Calculated properties

the reaction SiF(CH3)3* → SiF(CH3)2* + CH3* on Ru(0001) by RPBE//rev-vdW-DF2 (remark: the reactant is unbound in this method, so this means little) -> activation energy from the adsorbed reactant 1.65 eV